| formula | space group | system | expt. | theory | remark | result |
|---|---|---|---|---|---|---|
| rhombohedral hafnium zirconium niobium nitride (HfZrNbN2) | R3m, No. 160 | - | - | DFT-HSE06 | - | bulk modulus 246 GPa |
| CsCl-type CaHg | - | (110)-oriented surface, slab thickness = 10.5 Å | bulk CaHg (B2 (CsCl type), Pm-3m): band gap 0 eV (a metal, no gap) | rev-vdW-DF2 | - | theoretical band gap 0.00 eV |
| PdNiCu | I4mm | neutral Cu-on-Ni antisite, 27-atom cell | - | DFT-PBEsol | doubtful | net spin moment of the cell 5.162 μB |
| rhombohedral intermetallic La4ZnAl2 | R-3m, No. 166 | - | - | PET-OMAD-S (machine-learned potential) | - | formation energy -0.27 eV per atom |
| rhombohedral Mn4SiGe3 | R3, No. 146 | - | - | DFT-PBEsol | - | density of states within about 0.4 eV of the Fermi level 0.847 states/eV per atom; spin polarisation near the Fermi level -17.28 %; largest spin moment on one atom 1.102 μB; energy of mixing from MnSi and MnGe in the P213 structure 17.98 meV/atom |
| orthorhombic barium strontium titanium oxide (Ba5SrTiO8) | Immm, No. 71 | - | - | DFT-HSE06 | - | electron effective mass 0.64 electron masses |
| trigonal W2V2S7Se | P3m1, No. 156 | neutral vacancy on the vanadium sublattice (v(V)) (next to 6 S), periodic cell with 36 atoms | - | rVV10 | - | density of states within about 0.4 eV of the Fermi level 0.250 states/eV per atom; largest spin moment on one atom 0.816 μB |
| SiN2 | Pa-3 | Pt substituting for Si, 1 in 8 | - | DFT-r2SCAN | - | lattice constant a 4.501 Å; mean distance from the doped site to its 6 nearest neighbours 2.021 Å; change in volume per atom 4.103 % |